Calculated properties

formula & space group & system & functional & remark & result \\
\hline
a-InGaZnO (In:Ga:Zn = 2:1:1) & - & In atom (with a share of the trapped electrons; neighbours O at 2.10, 2.18, 2.35 and 2.52 Å; nearest metal Ga at 2.77 Å; 2.86 Å from the defect) at interstitial H (charge -1; as a hydroxyl; nearest metals Ga at 2.4 Å, Zn at 2.6 Å, Ga at 2.6 Å, Ga at 2.6 Å and In at 2.9 Å) & HSE06 ΔSCF on r2SCAN geometries & not checked against measurements; a learned potential made the glass; the structure isn't a minimum in HSE06; metals trap two of the electrons, and in HSE06 such forms are almost never as stable as charge +1; includes a lasting rearrangement of the glass; without the cell's charged background, about 0.2 eV higher per unit of positive charge & ΔE_B(In 3d) with respect to the pristine-film In average 0.17 eV \\
amorphous In-Ga-O with In:Ga = 3:1 & - & In atom (neighbours O at 2.12, 2.13, 2.13, 2.19, 2.25 and 2.28 Å; nearest metal In at 3.19 Å), defect-free, quenched sample 3 & HSE06 ΔSCF on r2SCAN geometries & not checked against measurements; a learned potential made the glass & ΔE_B(In 3d) with respect to the pristine-film In average -0.33 eV \\
a-InGaZnO (In:Ga:Zn = 2:1:2) & - & metal atom (of those within 4 Å) whose 1s level changes most at an O vacancy (charge +2) & LAK ΔSCF on r2SCAN geometries & not checked against measurements; a learned potential made the glass; without the cell's charged background, about 0.2 eV higher per unit of positive charge; some sites include a lasting rearrangement of the glass & average In 3d chemical shift at 9 indium sites from the mean indium binding energy in the defect-free film 0.53 eV; min. ΔBE(In 3d) (9 In sites, vs. mean In BE of the defect-free film) 0.13 eV; shift in In 3d core-electron binding energy (ΔCEBE) from the In average of the film without defects, maximum of 9 indium sites 0.84 eV; average In 3d binding energy shift of the 3 In atoms coordinated by 4 O, with respect to the In average in the defect-free film 0.53 eV; average In 3d binding energy shift of the 4 In atoms coordinated by 5 O, with respect to the In average in the defect-free film 0.49 eV; average Zn 2p chemical shift at 5 zinc sites from the mean zinc binding energy in the defect-free film -0.04 eV \\
a-InGaZnO (In:Ga:Zn = 1:4:1) & - & In atom (with a share of the trapped electrons; neighbours O at 2.11, 2.23, 2.27 and 2.46 Å; nearest metal Ga at 2.66 Å; 4.24 Å from the defect) at interstitial H (charge -1; as a hydroxyl; nearest metals Ga at 2.4 Å, Ga at 2.5 Å, Ga at 2.9 Å, In at 3.1 Å and Ga at 3.3 Å) & HSE06 ΔSCF on r2SCAN geometries & not checked against measurements; a learned potential made the glass; metals trap two of the electrons, and in HSE06 such forms are almost never as stable as charge +1; without the cell's charged background, about 0.2 eV higher per unit of positive charge & ΔE_B(In 3d) with respect to the pristine-film In average -0.86 eV \\
amorphous Al2O3 on amorphous InGa3Zn2O8 & - & In atom (bonded to 5 O at 2.03 to 2.31 Å; 3.1 Å from the defect's centre; 2.4 Å into the amorphous InGa3Zn2O8 from the interface) at an O vacancy with added 2 H (charge +4; 0.7 Å into the amorphous InGa3Zn2O8 from the interface) in a stack & r2SCAN ΔSCF on HSE06 geometries & atoms' shifts narrowly missed their lab check; one small model of the interface; includes a wider rearrangement of the stack; the passivant doesn't stay bonded at the defect & In 3d CLS vs. mean BE inside defect-free a-InGa₃Zn₂O₈ 0.89 eV \\
glassy InGaZnO₄ & - & In atom (with a share of the trapped electrons; neighbours O at 2.14 and 2.33 Å; nearest metal Zn at 3.24 Å; 2.86 Å from the defect) at interstitial H (charge -1; as a hydroxyl; nearest metals Ga at 2.3 Å, In at 2.8 Å, In at 2.9 Å, In at 3.2 Å and In at 3.3 Å) & LAK ΔSCF on r2SCAN geometries & not checked against measurements; a learned potential made the glass; it may ionize in a larger cell; metals trap two of the electrons, and in HSE06 such forms are almost never as stable as charge +1; without the cell's charged background, about 0.2 eV higher per unit of positive charge & ΔE_B(In 3d) with respect to the pristine-film In average -0.70 eV \\
bixbyite In₂O₃ & Ia-3 & antimony-for-indium substitution (Sb(In)), charge +2, on the In site with 6 O at 2.18 Å, atom: In with 6 O at 2.10 to 2.33 Å, 3.4 Å from the defect & r2SCAN ΔSCF & such values missed their lab check, which had only other elements & In 3d binding energy shift with respect to the corresponding site in the pristine bulk 0.86 eV; In 3d XPS chemical shift vs. the mean of all indium sites in the defect-free crystal 0.87 eV; initial-state In 3d binding-energy shift with respect to the corresponding site in the pristine crystal 0.86 eV; core-hole screening component of the indium 3d XPS chemical shift vs. the same crystallographic site in the defect-free crystal 0.00 eV \\
amorphous In-Ga-Zn oxide (In:Ga:Zn = 5:1:3) & - & metal with a share of the trapped electrons at interstitial H (charge -1; with two electrons trapped on metals) & LAK ΔSCF on r2SCAN geometries & not checked against measurements; a learned potential made the glass; without the cell's charged background, about 0.2 eV higher per unit of positive charge; most sites may ionize in a larger cell; some sites aren't minima in HSE06; most sites include a lasting rearrangement of the glass; most sites are probably less stable than at charge +1 & average In 3d chemical shift at 21 indium sites from the mean indium binding energy in the defect-free film -0.38 eV; min. ΔBE(In 3d) (21 In sites, vs. mean In BE of the defect-free film) -0.90 eV; shift in In 3d core-electron binding energy (ΔCEBE) from the In average of the film without defects, maximum of 21 indium sites 0.07 eV; average In 3d binding energy shift of the 4 In atoms coordinated by 3 O, with respect to the In average in the defect-free film -0.37 eV; average In 3d binding energy shift of the 12 In atoms coordinated by 4 O, with respect to the In average in the defect-free film -0.40 eV; average In 3d binding energy shift of the 5 In atoms coordinated by 5 O, with respect to the In average in the defect-free film -0.32 eV \\
amorphous In-Ga-Zn oxide (In:Ga:Zn = 1:1:4) & - & In atom (with a share of the trapped electrons; neighbours O at 2.19, 2.28, 2.34 and 2.63 Å; nearest metal In at 3.36 Å; 1.83 Å from the defect) at an O vacancy (charge 0; the missing O was bonded to 2 In and 2 Zn; nearest metals In at 1.8 Å, In at 2.2 Å, Zn at 2.4 Å, Zn at 3.0 Å and Zn at 3.4 Å) & HSE06 ΔSCF on r2SCAN geometries & not checked against measurements; a learned potential made the glass; it may ionize in a larger cell & ΔE_B(In 3d) with respect to the pristine-film In average -0.53 eV \\
Al₂O₃ on In₃GaZn₂O₈ (both amorphous) & - & In atom (bonded to 4 O at 2.03 to 2.17 Å; 4.4 Å into the amorphous In3GaZn2O8 from the interface) in a stack & PBEsol ΔSCF on HSE06 geometries & atoms' shifts narrowly missed their lab check; one small model of the interface & In 3d BE shift (reference: mean peak position inside the amorphous In₃GaZn₂O₈ film) 0.54 eV; initial-state In 3d core-level shift with respect to the average line position inside the a-In₃GaZn₂O₈ 0.54 eV; final-state term of ΔE_B(In 3d) relative to the mean line inside the a-In₃GaZn₂O₈ 0.00 eV \\
a-InGaZnO (In:Ga:Zn = 1:3:2) & - & In atom (with a share of the trapped electrons; neighbours O at 2.08, 2.15, 2.25 and 2.36 Å; nearest metal In at 2.91 Å; 1.89 Å from the defect) at an O vacancy (charge 0; the missing O was bonded to 2 In, 1 Ga and 1 Zn; nearest metals In at 1.8 Å, In at 1.9 Å, Ga at 2.2 Å, Zn at 2.5 Å and Ga at 3.6 Å) & HSE06 ΔSCF on r2SCAN geometries & not checked against measurements; a learned potential made the glass & ΔE_B(In 3d) with respect to the pristine-film In average -0.45 eV \\
a-InGaZnO (In:Ga:Zn = 3:2:1) & - & In atom (neighbours O at 2.06, 2.17, 2.22, 2.24 and 2.40 Å; H at 1.80 Å; nearest metal Ga at 3.20 Å; 1.8 Å from the defect) at an O vacancy holding one H (charge +1; as H on metal; the missing O was bonded to 2 In and 2 Ga; nearest metals In at 2.0 Å, Ga at 2.3 Å, In at 2.3 Å, Ga at 2.4 Å and In at 2.9 Å) & r2SCAN ΔSCF & not checked against measurements; a learned potential made the glass; without the cell's charged background, about 0.2 eV higher per unit of positive charge & ΔE_B(In 3d) with respect to the pristine-film In average 0.00 eV \\
amorphous In-Zn-O with In:Zn = 1:3 & - & In atom (with a share of the trapped electrons; neighbours O at 2.11, 2.12, 2.16, 2.36 and 2.44 Å; nearest metal In at 2.79 Å; 4.25 Å from the defect) at interstitial H (charge -1; as a hydroxyl; nearest metals Zn at 2.4 Å, Zn at 2.5 Å, Zn at 2.6 Å, Zn at 2.6 Å and Zn at 2.7 Å) & LAK ΔSCF on r2SCAN geometries & not checked against measurements; a learned potential made the glass; it may ionize in a larger cell; metals trap two of the electrons, and in HSE06 such forms are almost never as stable as charge +1; without the cell's charged background, about 0.2 eV higher per unit of positive charge & ΔE_B(In 3d) with respect to the pristine-film In average -0.52 eV \\
a-InGaZnO (In:Ga:Zn = 10:1:1) & - & In atom (with a share of the trapped electrons; neighbours O at 2.10, 2.11, 2.16 and 2.29 Å; nearest metal In at 3.20 Å; 2.28 Å from the defect) at an O vacancy (charge 0; the missing O was bonded to 3 In; nearest metals In at 1.8 Å, In at 2.3 Å, In at 2.3 Å, In at 3.1 Å and In at 3.6 Å) & LAK ΔSCF on r2SCAN geometries & not checked against measurements; a learned potential made the glass; it may ionize in a larger cell & ΔE_B(In 3d) with respect to the pristine-film In average -0.30 eV \\
amorphous In-Ga-O with In:Ga = 1:2 & - & In atom (neighbours O at 2.14, 2.14, 2.18, 2.34, 2.59 and 2.60 Å; H at 1.90 Å; nearest metal In at 3.09 Å; 1.9 Å from the defect) at an O vacancy holding one H (charge +1; as H on metal; the missing O was bonded to 4 In; nearest metals In at 2.1 Å, In at 2.2 Å, In at 2.3 Å, Ga at 3.3 Å and In at 3.6 Å) & LAK ΔSCF on r2SCAN geometries & not checked against measurements; a learned potential made the glass; without the cell's charged background, about 0.2 eV higher per unit of positive charge & ΔE_B(In 3d) with respect to the pristine-film In average 0.67 eV \\
a-InGaZnO (In:Ga:Zn = 4:1:1) & - & In atom (with a share of the trapped electrons; neighbours O at 2.15, 2.15, 2.22 and 2.30 Å; nearest metal In at 2.98 Å; 1.91 Å from the defect) at an O vacancy (charge 0; the missing O was bonded to 4 In; nearest metals In at 1.7 Å, In at 1.9 Å, In at 2.4 Å, In at 2.7 Å and In at 3.5 Å) & HSE06 ΔSCF on r2SCAN geometries & not checked against measurements; a learned potential made the glass & ΔE_B(In 3d) with respect to the pristine-film In average -0.28 eV \\
amorphous In-Ga-Zn oxide (In:Ga:Zn = 4:2:3) & - & In atom (with a share of the trapped electrons; neighbours O at 2.07, 2.16, 2.19 and 2.23 Å; nearest metal In at 2.94 Å; 2.0 Å from the defect) at an O vacancy (charge 0; the missing O was bonded to 3 In; nearest metals In at 1.6 Å, In at 2.0 Å, In at 2.2 Å, Ga at 3.0 Å and Zn at 3.2 Å) & HSE06 ΔSCF on r2SCAN geometries & not checked against measurements; a learned potential made the glass & ΔE_B(In 3d) with respect to the pristine-film In average -0.18 eV \\
a-InGaZnO (In:Ga:Zn = 3:1:1) & - & In atom (with a share of the trapped electrons; neighbours O at 2.14, 2.17, 2.20 and 2.34 Å; nearest metal Ga at 2.73 Å; 1.45 Å from the defect) at an O vacancy (charge 0; the missing O was bonded to 2 In, 1 Ga and 1 Zn; nearest metals In at 1.4 Å, Ga at 1.7 Å, Zn at 2.5 Å, In at 2.5 Å and In at 3.7 Å) & LAK ΔSCF on r2SCAN geometries & not checked against measurements; a learned potential made the glass & ΔE_B(In 3d) with respect to the pristine-film In average -0.22 eV \\
a-InGaZnO (In:Ga:Zn = 3:1:2) & - & In atom (neighbours O at 2.06, 2.09, 2.17 and 2.20 Å; H at 1.94 and 1.97 Å; nearest metal Zn at 3.02 Å; 1.92 Å from the defect) at an O vacancy holding two H (charge 0; as two H on metals; the missing O was bonded to 4 In; nearest metals In at 1.9 Å, In at 2.2 Å, In at 2.4 Å, In at 2.4 Å and Ga at 3.4 Å) & LAK ΔSCF on r2SCAN geometries & not checked against measurements; a learned potential made the glass & ΔE_B(In 3d) with respect to the pristine-film In average -0.10 eV \\
amorphous In-Zn-O with In:Zn = 1:5 & - & In atom (neighbours O at 2.12, 2.16, 2.19 and 2.32 Å; H at 1.82 Å; nearest metal Zn at 3.06 Å; 1.82 Å from the defect) at an O vacancy holding one H (charge +1; as H on metal; the missing O was bonded to 3 In; nearest metals In at 2.1 Å, In at 2.2 Å, In at 2.9 Å, In at 3.5 Å and Zn at 3.6 Å) & HSE06 ΔSCF on r2SCAN geometries & not checked against measurements; a learned potential made the glass; without the cell's charged background, about 0.2 eV higher per unit of positive charge & ΔE_B(In 3d) with respect to the pristine-film In average 0.31 eV \\
amorphous In-Zn oxide (In:Zn = 1:1) & - & In atom (neighbours O at 2.10, 2.16, 2.17, 2.18, 2.28 and 2.32 Å; nearest metal Zn at 3.10 Å; 3.83 Å from the defect) at interstitial H (charge +1; as a hydroxyl; nearest metals In at 2.5 Å, In at 2.6 Å, In at 2.9 Å, In at 3.2 Å and Zn at 3.2 Å) & HSE06 ΔSCF on r2SCAN geometries & not checked against measurements; a learned potential made the glass; includes a lasting rearrangement of the glass; without the cell's charged background, about 0.2 eV higher per unit of positive charge & ΔE_B(In 3d) with respect to the pristine-film In average 0.15 eV \\
amorphous In-Ga-O with In:Ga = 2:1 & - & In atom (with a share of the trapped electrons; neighbours O at 2.16, 2.16, 2.22 and 2.24 Å; nearest metal Ga at 2.92 Å; 2.13 Å from the defect) at an O vacancy (charge 0; the missing O was bonded to 1 In and 2 Ga; nearest metals Ga at 2.0 Å, In at 2.1 Å, Ga at 2.3 Å, In at 2.4 Å and In at 3.2 Å) & HSE06 ΔSCF on r2SCAN geometries & not checked against measurements; a learned potential made the glass & ΔE_B(In 3d) with respect to the pristine-film In average -0.29 eV \\
cubic InP & F-43m & hydrogen–vacancy complex (Hᵢ–V(P)), charge +2, atom: In with 1 H at 1.86 Å and 3 P at 2.56 Å, 1.9 Å from the defect & PBEsol ΔSCF on r2SCAN geometries & such values missed their lab check, which had only other elements; one k-point can split like atoms by about 0.3 eV & ΔBE(In 3d) vs. defect-free bulk 0.49 eV \\
amorphous In-Ga-Zn oxide (In:Ga:Zn = 5:1:6) & - & In atom (neighbours O at 2.03, 2.09, 2.10, 2.16 and 2.37 Å; nearest metal In at 3.09 Å; 2.66 Å from the defect) at interstitial H (charge +1; as a hydroxyl; nearest metals In at 2.6 Å, In at 2.6 Å, In at 2.7 Å, In at 2.8 Å and Zn at 3.5 Å) & HSE06 ΔSCF on r2SCAN geometries & not checked against measurements; a learned potential made the glass; includes a lasting rearrangement of the glass; without the cell's charged background, about 0.2 eV higher per unit of positive charge & ΔE_B(In 3d) with respect to the pristine-film In average 0.29 eV \\
amorphous In-Ga-Zn oxide (In:Ga:Zn = 2:3:1) & - & metal with a share of the trapped electrons at an O vacancy holding one H (charge -1; with two electrons trapped on metals) & LAK ΔSCF on r2SCAN geometries & not checked against measurements; a learned potential made the glass; without the cell's charged background, about 0.2 eV higher per unit of positive charge; most sites may ionize in a larger cell; some sites include a lasting rearrangement of the glass; most sites are probably less stable than at charge +1 & average In 3d chemical shift at 5 indium sites from the mean indium binding energy in the defect-free film -0.31 eV; min. ΔBE(In 3d) (5 In sites, vs. mean In BE of the defect-free film) -0.69 eV; shift in In 3d core-electron binding energy (ΔCEBE) from the In average of the film without defects, maximum of 5 indium sites 0.22 eV \\
amorphous In-Zn-O with In:Zn = 2:1 & - & In atom (with a share of the trapped electrons; neighbours O at 2.08, 2.09, 2.24 and 2.29 Å; nearest metal Zn at 2.58 Å; 1.68 Å from the defect) at an O vacancy (charge 0; the missing O was bonded to 3 In and 1 Zn; nearest metals In at 1.7 Å, Zn at 1.8 Å, In at 2.2 Å, In at 3.0 Å and In at 3.3 Å) & HSE06 ΔSCF on r2SCAN geometries & not checked against measurements; a learned potential made the glass; it may ionize in a larger cell & ΔE_B(In 3d) with respect to the pristine-film In average -1.11 eV \\
amorphous In-Ga-O with In:Ga = 1:1 & - & In atom (with a share of the trapped electrons; neighbours O at 2.24, 2.30, 2.51 and 2.54 Å; nearest metal Ga at 3.23 Å; 3.88 Å from the defect) at interstitial H (charge -1; as a hydroxyl; nearest metals Ga at 2.4 Å, In at 2.6 Å, In at 2.7 Å, Ga at 2.8 Å and Ga at 2.9 Å) & r2SCAN ΔSCF & not checked against measurements; a learned potential made the glass; the structure isn't a minimum in HSE06; metals trap two of the electrons, and in HSE06 such forms are almost never as stable as charge +1; includes a lasting rearrangement of the glass; without the cell's charged background, about 0.2 eV higher per unit of positive charge & ΔE_B(In 3d) with respect to the pristine-film In average -0.23 eV \\
amorphous HfO2 on amorphous InGaZnO4 & - & In atom (bonded to 5 O at 2.06 to 2.28 Å; 4.1 Å from the defect's centre; 2.5 Å into the amorphous InGaZnO4 from the interface) at an O vacancy with added H (charge +3; 0.2 Å into the amorphous InGaZnO4 from the interface) in a stack & HSE06 ΔSCF & atoms' shifts narrowly missed their lab check; one small model of the interface; includes a wider rearrangement of the stack; atoms move off their sites; the passivant doesn't stay bonded at the defect & In 3d core-level shift relative to the same atom in the defect-free structure 0.24 eV \\